r2SCAN meta-GGA predicts that an O atom (bonded to 1 In and 3 Zn at 1.96 to 2.22 Å) in a-InGaZnO<sub>4</sub> (cooling rate 270 K/ps) (defect-free, melt-quenched sample 6) (remark: such values missed their lab check; a learned potential made the glass; the sign means little, as η is near 1) has an oxygen-17 quadrupolar coupling C_Q of -3.46 MHz and a quadrupolar asymmetry parameter η<sub>Q</sub> of 0.93.